Simulation summary

dissociation of adsorbed CH2N into adsorbed CH2 and N on Mo(110) by harmonic transition-state theory on optB88-vdW//rev-vdW-DF2 (remark: the same calculation in rev-vdW-DF2 missed its lab check on barriers) → log10(k_f/s⁻¹) at 200 °C 3.5, log10(k_f/s⁻¹) at 300 °C 5.2, log10(k_f/s⁻¹) at 400 °C 6.4, common logarithm of the rate constant of the back reaction in s⁻¹ per site, at 300 °C and unit coverages -1.3
monoclinic P21/c HfO2(-101), with water at a chemical potential of -1.0 eV from a free molecule's energy at 0 K, lowest termination found by r2SCAN+rVV10 (remark: this method missed its lab check) → surface energy 1.13 J/m²
hydroxylated (010) surface of β-Ga2O3 with OH densities of 5.8 nm⁻² (terminal) and 5.8 nm⁻² (bridging), N atom (in C6H18HfN3; bonded to 2 C and Hf, and to Ga of the surface) of the adsorbed product of the step O-H* + Hf(NMe2)4 → O-Hf(NMe2)3* + HNMe2, adsorbate coverage of 0.73 per nm² by PBEsol ΔSCF on r2SCAN+rVV10 geometries (remark: its lab check passed, but had no case like this; the product may have lower forms) → N 1s core ionization energy (relative to the vacuum level of the surface with no adsorbate, calibrated using one experimental peak) 402.83 eV
gas-phase reaction In(iPr-amd) → In + iPr-amd, iPr-amd: N,N'-diisopropylacetamidinato by ωB97M(2)//PBE0-D3(BJ) (remark: not checked against measurements; spin-orbit coupling is treated only roughly) → bond-breaking enthalpy at 298 K 325.6 kJ/mol
Sn on Se's site in free-standing monolayer SnSe (puckered) by rev-vdW-DF2 → lowest-energy charge state for a mid-gap Fermi level 0.00 e
CH3N(C)CHCHN(CH2)CH2 adsorbed on Ni-terminated δ-Ni2Si(100) (axes b < a < c) by RPBE//rev-vdW-DF2 (remark: the same calculation in rev-vdW-DF2 missed its lab check) → formation energy referenced to gas-phase CH4, NH3 and H2 10.16 eV
zinc-blende CdS in F-43m, interstitial B by r2SCAN with HSE06 band edges (remark: a lower state may be missing) → (+1/0) CTL above the VBM 2.05 eV, (+1/0) CTL below the CBM 0.06 eV
CH3C(CH2)OH adsorbed on Ru(0001) by rev-vdW-DF2 (remark: this method missed its lab check) → E_ads (negative if bound) -1.56 eV, formation energy referenced to gas-phase CH4, H2O and H2 1.79 eV
vacancy-compensated Ca-doped Pca2₁ HfO2, Ca on 3.12% of cation sites and vacancies on 1.56% of O sites, (111) thin film under -3% epitaxial strain, equal biaxial, one Hf31CaO63 SQS supercell, single-domain, Cartesian 1 along the longest lattice vector of the polar cell, 3 along +P with fluorite as the zero of polarization by DFT (r2SCAN) (remark: not checked against measurements) → piezoelectric tensor component e33 -1.79 C m⁻², piezoelectric tensor component e31 -1.09 C m⁻², piezoelectric tensor component e32 -1.67 C m⁻², piezoelectric tensor component e15 -0.12 C m⁻², piezoelectric tensor component e24 0.68 C m⁻²
quartz (SiO2) in P3221, defect pair of the F interstitial and a N-on-O substitution, charge -1, spin 1/2, about C1 symmetry, nucleus: O with 2 Si at 1.61 to 1.62 Å, 2.8 Å from the atom with the most spin by hybrid DFT (HSE06) → ¹⁷O HFC principal value A_ii (lowest in magnitude) -0.18 MHz, ¹⁷O HFC principal value A_ii (second largest in magnitude) -0.32 MHz, largest-magnitude principal value of the ¹⁷O hyperfine tensor -9.97 MHz, core-polarisation term of the isotropic ¹⁷O HFCC 2.31 MHz
interstitial O near the interface of amorphous HfO2 on amorphous InGaZn4O7, 1.9 Å into the amorphous HfO2 from interface 1, bonded to 2 Hf + 1 O at charge +2, bonded to 4 Hf at charge -2, Fermi level at the VBM of amorphous InGaZn4O7, against O2 molecules by HISS (remark: one site in one model; not converged with the cell's size; not checked against measurements) → ΔE_f, charge state +2 -2.18 eV
freestanding (111)-oriented monoclinic Hf0.5Zr0.5O2 (P21/c) thin film with a thickness of 5 cation layers, alternating Hf and Zr planes, 6 H2O adsorbed per 49 Å² cell on each surface by r2SCAN+rVV10 (remark: not checked against measurements) → E_rel w.r.t. monoclinic P21/c bulk and H2O(g) at 0 K -205.5 meV per cation